Relaxed structures from a DFT study of HCOOH adsorbed on Mo(321) precovered with 7.2 Cl per nm²

They can include metastable forms and reference structures, such as a clean host or a free molecule. Learned potentials proposed many of the starting structures, and made any amorphous part.

A slab (CCl8H2Mo66O2), relaxed in rev-vdW-DF2 with the first 30 atoms held:
79
Lattice="9.9571 0 0 -1.9914 11.1768 0 0 0 25" pbc="T T F"
Mo 0 0 6
Mo 7.966 1.863 6
Mo 5.974 3.726 6
Mo 3.983 5.588 6
Mo 1.991 7.451 6
Mo 0 9.314 6
Mo 2.987 0.532 6.841
Mo 0.996 2.395 6.841
Mo 8.961 4.258 6.841
Mo 6.97 6.121 6.841
Mo 4.978 7.983 6.841
Mo 2.987 9.846 6.841
Mo 5.974 1.065 7.683
Mo 3.983 2.927 7.683
Mo 1.991 4.79 7.683
Mo 0 6.653 7.683
Mo 7.966 8.516 7.683
Mo 5.974 10.379 7.683
Mo 8.961 1.597 8.525
Mo 6.97 3.46 8.525
Mo 4.978 5.322 8.525
Mo 2.987 7.185 8.525
Mo 0.996 9.048 8.525
Mo -0.996 10.911 8.525
Mo 3.983 0.266 9.366
Mo 1.991 2.129 9.366
Mo 0 3.992 9.366
Mo 7.966 5.854 9.366
Mo 5.974 7.717 9.366
Mo 3.983 9.58 9.366
Mo 6.99 0.816 10.223
Mo 5.003 2.672 10.232
Mo 3.016 4.506 10.193
Mo 1.009 6.386 10.2
Mo -0.975 8.26 10.187
Mo 6.974 10.129 10.222
Mo 4.037 6.895 11.044
Mo 2.035 8.759 11.04
Mo 0.032 10.616 11.041
Mo 0.033 1.323 11.092
Mo 8.007 3.175 11.128
Mo 6.015 5.039 11.06
Mo 3.019 1.853 11.895
Mo 1.03 3.701 11.911
Mo -0.967 5.601 11.853
Mo 6.982 7.451 11.895
Mo 4.974 9.342 11.873
Mo 3 11.162 11.858
Mo 2.09 6.069 12.651
Mo 0.011 7.948 12.749
Mo 7.957 9.763 12.714
Mo 7.977 0.442 12.815
Mo 6.014 2.296 12.809
Mo 4.014 4.179 12.81
Mo 1.004 1.015 13.453
Mo 6.946 4.844 13.518
Mo 4.97 6.815 13.485
Mo 2.987 8.475 13.516
Mo 0.979 10.355 13.479
Mo 9.034 3.064 13.585
Mo 0.281 5.368 14.233
Mo 3.84 1.422 14.289
Mo 7.895 7.232 14.264
Mo 3.938 10.879 14.31
Mo 2.028 3.511 14.396
Mo 5.95 8.99 14.462
O -0.032 7.466 14.875
Cl 9.118 1.116 15.124
Cl 4.911 5.007 15.119
C 0.793 8.62 15.078
Cl 5.946 1.91 15.489
O 2.079 8.169 15.532
Cl 8.239 4.4 15.677
H 2.021 7.251 15.914
H 0.314 9.241 15.863
Cl 2.679 2.058 16.345
Cl 1.616 5.108 16.324
Cl 7.341 8.239 16.393
Cl 4.682 9.912 16.397

A slab (CCl8H2Mo66O2), relaxed in rev-vdW-DF2 with the first 30 atoms held:
79
Lattice="9.9571 0 0 -1.9914 11.1768 0 0 0 25" pbc="T T F"
Mo 0 0 6
Mo 7.966 1.863 6
Mo 5.974 3.726 6
Mo 3.983 5.588 6
Mo 1.991 7.451 6
Mo 0 9.314 6
Mo 2.987 0.532 6.841
Mo 0.996 2.395 6.841
Mo 8.961 4.258 6.841
Mo 6.97 6.121 6.841
Mo 4.978 7.983 6.841
Mo 2.987 9.846 6.841
Mo 5.974 1.065 7.683
Mo 3.983 2.927 7.683
Mo 1.991 4.79 7.683
Mo 0 6.653 7.683
Mo 7.966 8.516 7.683
Mo 5.974 10.379 7.683
Mo 8.961 1.597 8.525
Mo 6.97 3.46 8.525
Mo 4.978 5.322 8.525
Mo 2.987 7.185 8.525
Mo 0.996 9.048 8.525
Mo -0.996 10.911 8.525
Mo 3.983 0.266 9.366
Mo 1.991 2.129 9.366
Mo 0 3.992 9.366
Mo 7.966 5.854 9.366
Mo 5.974 7.717 9.366
Mo 3.983 9.58 9.366
Mo 6.983 0.814 10.219
Mo 4.998 2.678 10.212
Mo 3.014 4.527 10.207
Mo 1.009 6.392 10.23
Mo -0.974 8.249 10.206
Mo 6.984 10.125 10.219
Mo 0.038 1.313 11.058
Mo 8.006 3.167 11.067
Mo 6.01 5.039 11.084
Mo 4.029 6.893 11.061
Mo 2.031 8.759 11.068
Mo 0.046 10.607 11.062
Mo 3.033 1.855 11.842
Mo 4.984 0.007 11.884
Mo 1.007 3.717 11.894
Mo -0.98 5.605 11.864
Mo 6.976 7.459 11.906
Mo 4.996 9.332 11.853
Mo 2.003 6.048 12.707
Mo 7.977 9.758 12.706
Mo 8.005 0.444 12.777
Mo 6.007 2.313 12.796
Mo 3.991 4.188 12.787
Mo -0.019 7.892 12.831
Mo 0.992 1.013 13.471
Mo 8.97 3.077 13.487
Mo 6.995 4.793 13.467
Mo 4.964 6.825 13.513
Mo 2.983 8.46 13.466
Mo 0.984 10.507 13.511
Mo 1.998 3.372 14.237
Mo 7.979 7.162 14.346
Mo 3.987 10.872 14.261
Mo 3.808 1.566 14.388
Mo -0.05 5.265 14.399
Mo 5.864 9.047 14.399
Cl 9.101 1.23 15.131
Cl 5.03 5.01 15.129
Cl 1.096 8.639 15.134
Cl 6.019 1.954 15.397
H -0.156 11.155 15.895
Cl 7.623 8.86 16.094
Cl 1.552 4.602 16.24
Cl 8.538 5.819 16.362
Cl 4.547 9.798 16.396
O 3.315 1.711 16.517
O 1.775 0.094 16.908
C 2.575 1.057 17.27
H 2.546 1.274 18.349

A slab (CCl8H2Mo66O2), relaxed in rev-vdW-DF2 with the first 30 atoms held:
79
Lattice="9.9571 0 0 -1.9914 11.1768 0 0 0 25" pbc="T T F"
Mo 0 0 6
Mo 7.966 1.863 6
Mo 5.974 3.726 6
Mo 3.983 5.588 6
Mo 1.991 7.451 6
Mo 0 9.314 6
Mo 2.987 0.532 6.841
Mo 0.996 2.395 6.841
Mo 8.961 4.258 6.841
Mo 6.97 6.121 6.841
Mo 4.978 7.983 6.841
Mo 2.987 9.846 6.841
Mo 5.974 1.065 7.683
Mo 3.983 2.927 7.683
Mo 1.991 4.79 7.683
Mo 0 6.653 7.683
Mo 7.966 8.516 7.683
Mo 5.974 10.379 7.683
Mo 8.961 1.597 8.525
Mo 6.97 3.46 8.525
Mo 4.978 5.322 8.525
Mo 2.987 7.185 8.525
Mo 0.996 9.048 8.525
Mo -0.996 10.911 8.525
Mo 3.983 0.266 9.366
Mo 1.991 2.129 9.366
Mo 0 3.992 9.366
Mo 7.966 5.854 9.366
Mo 5.974 7.717 9.366
Mo 3.983 9.58 9.366
Mo 6.993 0.797 10.209
Mo 4.996 2.669 10.237
Mo 3.013 4.508 10.192
Mo 1.009 6.394 10.211
Mo -0.974 8.256 10.189
Mo 6.975 10.124 10.23
Mo 2.036 8.761 11.044
Mo 0.037 10.619 11.046
Mo 0.036 1.317 11.084
Mo 8.006 3.176 11.085
Mo 6.015 5.039 11.066
Mo 4.037 6.894 11.055
Mo 3.002 1.853 11.882
Mo 1.039 3.698 11.894
Mo -0.976 5.605 11.858
Mo 6.99 7.433 11.912
Mo 4.974 9.337 11.886
Mo 3.005 11.159 11.875
Mo 6.004 2.319 12.724
Mo 2.064 6.046 12.654
Mo 7.967 9.777 12.699
Mo 7.934 0.474 12.821
Mo 4.003 4.172 12.811
Mo 0.01 7.954 12.772
Mo 1.006 1.004 13.466
Mo 9.004 3.036 13.497
Mo 4.98 6.793 13.492
Mo 2.992 8.48 13.513
Mo 0.997 10.375 13.47
Mo 6.995 4.764 13.564
Mo 3.919 1.461 14.311
Mo 0.186 5.297 14.269
Mo 7.89 7.25 14.31
Mo 1.966 3.494 14.364
Mo 5.959 8.978 14.421
Mo 3.943 10.933 14.363
O -0.005 7.458 14.878
C 0.837 8.583 15.049
Cl 9.048 1.208 15.125
Cl 4.909 4.94 15.088
O 2.11 8.124 15.528
H 0.377 9.261 15.8
Cl 8.063 5.256 15.901
H 2.036 7.19 15.868
Cl 5.713 1.593 16.008
Cl 2.46 1.935 16.255
Cl 1.614 5.066 16.303
Cl 7.576 8.691 16.272
Cl 4.642 9.726 16.363

A slab (CCl8H2Mo66O2), relaxed in rev-vdW-DF2 with the first 30 atoms held:
79
Lattice="9.9571 0 0 -1.9914 11.1768 0 0 0 25" pbc="T T F"
Mo 0 0 6
Mo 7.966 1.863 6
Mo 5.974 3.726 6
Mo 3.983 5.588 6
Mo 1.991 7.451 6
Mo 0 9.314 6
Mo 2.987 0.532 6.841
Mo 0.996 2.395 6.841
Mo 8.961 4.258 6.841
Mo 6.97 6.121 6.841
Mo 4.978 7.983 6.841
Mo 2.987 9.846 6.841
Mo 5.974 1.065 7.683
Mo 3.983 2.927 7.683
Mo 1.991 4.79 7.683
Mo 0 6.653 7.683
Mo 7.966 8.516 7.683
Mo 5.974 10.379 7.683
Mo 8.961 1.597 8.525
Mo 6.97 3.46 8.525
Mo 4.978 5.322 8.525
Mo 2.987 7.185 8.525
Mo 0.996 9.048 8.525
Mo -0.996 10.911 8.525
Mo 3.983 0.266 9.366
Mo 1.991 2.129 9.366
Mo 0 3.992 9.366
Mo 7.966 5.854 9.366
Mo 5.974 7.717 9.366
Mo 3.983 9.58 9.366
Mo 6.993 0.799 10.209
Mo 4.995 2.672 10.225
Mo 3.01 4.524 10.205
Mo 1.009 6.397 10.229
Mo -0.972 8.248 10.206
Mo 6.985 10.122 10.228
Mo 0.035 1.314 11.069
Mo 8.013 3.166 11.062
Mo 6.014 5.043 11.073
Mo 4.03 6.891 11.061
Mo 2.029 8.764 11.075
Mo 0.046 10.613 11.059
Mo 3.005 1.871 11.851
Mo 1.009 3.719 11.898
Mo -0.98 5.598 11.864
Mo 6.983 7.449 11.898
Mo 4.993 9.33 11.866
Mo 2.996 11.171 11.899
Mo 5.979 2.32 12.698
Mo 2.002 6.042 12.698
Mo 7.979 9.771 12.701
Mo 7.946 0.463 12.815
Mo 3.967 4.192 12.811
Mo -0.019 7.906 12.82
Mo 0.995 1.019 13.451
Mo 8.956 3.071 13.509
Mo 6.981 4.749 13.468
Mo 4.976 6.798 13.505
Mo 2.991 8.475 13.468
Mo 0.99 10.523 13.507
Mo 3.931 1.556 14.346
Mo 2.009 3.438 14.31
Mo 7.968 7.168 14.335
Mo 3.963 10.9 14.342
Mo -0.061 5.267 14.379
Mo 5.894 9.005 14.359
Cl 5.072 4.955 15.13
Cl 1.077 8.667 15.119
Cl 9.084 1.24 15.159
O 2.605 2.135 16.032
Cl 1.694 5.023 16.148
Cl 7.683 8.918 16.054
Cl 5.646 1.459 16.165
Cl 8.518 5.806 16.349
Cl 4.497 9.506 16.338
C 2.404 1.963 17.257
H 4.061 1.09 17.536
H 1.497 2.35 17.738
O 3.219 1.31 18.038

A slab (CCl8H2Mo66O2), relaxed in rev-vdW-DF2 with the first 30 atoms held:
79
Lattice="9.9571 0 0 -1.9914 11.1768 0 0 0 25" pbc="T T F"
Mo 0 0 6
Mo 7.966 1.863 6
Mo 5.974 3.726 6
Mo 3.983 5.588 6
Mo 1.991 7.451 6
Mo 0 9.314 6
Mo 2.987 0.532 6.841
Mo 0.996 2.395 6.841
Mo 8.961 4.258 6.841
Mo 6.97 6.121 6.841
Mo 4.978 7.983 6.841
Mo 2.987 9.846 6.841
Mo 5.974 1.065 7.683
Mo 3.983 2.927 7.683
Mo 1.991 4.79 7.683
Mo 0 6.653 7.683
Mo 7.966 8.516 7.683
Mo 5.974 10.379 7.683
Mo 8.961 1.597 8.525
Mo 6.97 3.46 8.525
Mo 4.978 5.322 8.525
Mo 2.987 7.185 8.525
Mo 0.996 9.048 8.525
Mo -0.996 10.911 8.525
Mo 3.983 0.266 9.366
Mo 1.991 2.129 9.366
Mo 0 3.992 9.366
Mo 7.966 5.854 9.366
Mo 5.974 7.717 9.366
Mo 3.983 9.58 9.366
Mo 6.979 0.815 10.235
Mo 5.001 2.664 10.204
Mo 3.006 4.525 10.228
Mo 1.02 6.366 10.185
Mo -0.983 8.246 10.196
Mo 6.991 10.119 10.186
Mo 4.024 6.91 11.039
Mo 2.057 8.755 11.033
Mo 0.029 1.306 11.065
Mo 7.992 3.188 11.098
Mo 6.029 5.036 11.111
Mo 0.039 10.633 11.062
Mo 4.983 0.018 11.881
Mo 3.011 1.845 11.886
Mo 1.01 3.704 11.87
Mo -0.956 5.541 11.926
Mo 6.999 7.459 11.872
Mo 5.009 9.296 11.897
Mo 0.106 7.924 12.644
Mo 7.981 0.47 12.704
Mo 4.015 4.186 12.707
Mo 7.972 9.791 12.737
Mo 5.95 2.339 12.831
Mo 2.033 6.02 12.794
Mo 1.004 1.036 13.517
Mo 4.914 6.648 13.519
Mo 2.99 8.638 13.482
Mo 0.99 10.353 13.467
Mo 8.971 2.888 13.55
Mo 6.997 4.944 13.584
Mo 1.998 3.345 14.286
Mo 0.011 5.36 14.341
Mo 8.302 7.267 14.252
Mo 5.914 9.136 14.28
Mo 3.929 1.63 14.363
Mo 3.926 10.791 14.391
O 8.011 9.327 14.91
C -0.946 10.325 14.999
Cl 6.944 2.998 15.104
Cl 2.907 6.81 15.116
H -0.091 9.905 15.584
O 0.553 0.315 15.655
Cl 6.211 6.329 15.662
H 9.553 0.176 15.889
Cl 0.129 3.464 15.979
Cl 3.561 3.287 16.181
Cl 4.386 0.122 16.282
Cl -0.371 6.798 16.319
Cl 5.527 10.471 16.326

A slab (Cl8Mo66), relaxed in rev-vdW-DF2 with the first 30 atoms held:
74
Lattice="9.9571 0 0 -1.9914 11.1768 0 0 0 25" pbc="T T F"
Mo 0 0 6
Mo 7.966 1.863 6
Mo 5.974 3.726 6
Mo 3.983 5.588 6
Mo 1.991 7.451 6
Mo 0 9.314 6
Mo 2.987 0.532 6.841
Mo 0.996 2.395 6.841
Mo 8.961 4.258 6.841
Mo 6.97 6.121 6.841
Mo 4.978 7.983 6.841
Mo 2.987 9.846 6.841
Mo 5.974 1.065 7.683
Mo 3.983 2.927 7.683
Mo 1.991 4.79 7.683
Mo 0 6.653 7.683
Mo 7.966 8.516 7.683
Mo 5.974 10.379 7.683
Mo 8.961 1.597 8.525
Mo 6.97 3.46 8.525
Mo 4.978 5.322 8.525
Mo 2.987 7.185 8.525
Mo 0.996 9.048 8.525
Mo -0.996 10.911 8.525
Mo 3.983 0.266 9.366
Mo 1.991 2.129 9.366
Mo 0 3.992 9.366
Mo 7.966 5.854 9.366
Mo 5.974 7.717 9.366
Mo 3.983 9.58 9.366
Mo 6.992 0.801 10.209
Mo 4.998 2.668 10.239
Mo 3.014 4.52 10.209
Mo 1.014 6.391 10.23
Mo -0.974 8.256 10.206
Mo 6.986 10.124 10.218
Mo 2.016 8.757 11.029
Mo 0.039 1.318 11.081
Mo 8.017 3.171 11.068
Mo 6.018 5.041 11.081
Mo 4.022 6.887 11.065
Mo 0.047 10.628 11.056
Mo 4.976 9.316 11.835
Mo 3.003 1.87 11.875
Mo 1.017 3.733 11.904
Mo -0.975 5.61 11.867
Mo 6.981 7.45 11.896
Mo 2.999 11.163 11.9
Mo 5.991 2.318 12.721
Mo 2.014 6.093 12.722
Mo 7.988 9.774 12.708
Mo 7.954 0.453 12.802
Mo 3.966 4.178 12.82
Mo -0.016 7.937 12.789
Mo 0.974 10.437 13.444
Mo 1.002 1.032 13.473
Mo 8.973 3.076 13.513
Mo 7.001 4.761 13.47
Mo 5.014 6.756 13.487
Mo 2.996 8.505 13.476
Mo 2 3.446 14.338
Mo 5.915 8.988 14.312
Mo 3.945 10.86 14.288
Mo 3.919 1.525 14.375
Mo -0.04 5.316 14.362
Mo 7.993 7.23 14.361
Cl 9.029 1.21 15.105
Cl 5.09 4.929 15.125
Cl 3.833 8.917 15.904
Cl 1.748 5.192 16.046
Cl 5.629 1.189 16.158
Cl 7.411 8.827 16.203
Cl 2.527 2.065 16.33
Cl 8.573 5.854 16.341
